Computed values

Crystal & Case & Method & Remark & Co 2p3/2 core-level binding energy (CLBE, Fermi-level reference, aligned to one measured peak) [eV] \\
\hline
(111)-oriented CoSi2 with a bare surface ending in the atomic planes Si, Co, Si & surface Co atom (bonded to 7 Si, and to Mo of the adsorbate; 0.2 Å below the adsorbate-free surface's top heavy atom) beside reacted MoF6 (split into F4Mo (on Co and Si) and 2 × F (on Si)), surface coverage 0.91 nm⁻² & RPBE ΔSCF on r2SCAN+rVV10 geometries & its lab check passed, but had no case like this; its calibration, in a metal, may not carry over; other products may be lower & 779.12 \\
bare Co(0001) slab & surface Co atom (bonded to 9 Co, and to Cl of the adsorbate; level with the adsorbate-free surface's top heavy atom; one of 6 alike) beside reacted MoOCl4 (split into Cl2MoO (on Co) and 2 × Cl (on Co)), surface coverage 1.19 nm⁻² & r2SCAN ΔSCF on r2SCAN+rVV10 geometries & its lab check passed, but had no case like this; its calibration, in a metal, may not carry over; other products may be lower; about the mean of a spin-split line & 778.28 \\